Formula & Case & Functional & Remark & Result \\
\hline
α-quartz SiO$_2$(0001) with 9.7 geminal silanols per nm², F-substituted at 6.3 OH sites per nm² & one impact of a neutral 25 eV Ar atom, normally incident, impact parameters 0.42 Å (F, at the top) and 1.70 Å (H, 0.1 Å below the top), 0 K, depth zero at the highest host atom, positive inward, negative outward & r2SCAN molecular dynamics & one trajectory, not a mean & projectile–nearest-atom separation at 71.2 fs 2.24 Å; projectile–nearest-atom separation at 111.7 fs 2.38 Å; projectile–nearest-atom separation at 152.2 fs 2.08 Å; projectile–nearest-atom separation at 233.2 fs 3.18 Å; projectile–nearest-atom separation at 273.7 fs 3.52 Å \\
β-Si$_3$N$_4$(0001) with 6.0 NH$_2$ and 6.0 NH per nm², following addition of 2.7 HCl per nm² & one impact of a neutral 25 eV Ar atom, incident normal to the surface, aimed at a point 0.1 Å from the highest Si atom, on a line 1.66 Å from H 4.3 Å above the top and 1.73 Å from N 3.3 Å above the top, slab at 0 K, depths below the host's highest atom, with negative values above it & r2SCAN molecular dynamics & one trajectory, not a mean & projectile–nearest-atom separation at 37.7 fs 2.26 Å; projectile–nearest-atom separation at 44.3 fs 1.85 Å; projectile–nearest-atom separation at 54.4 fs 1.78 Å; projectile–nearest-atom separation at 71.3 fs 2.33 Å; projectile–nearest-atom separation at 137.3 fs 2.48 Å; projectile–nearest-atom separation at 242 fs 2.35 Å \\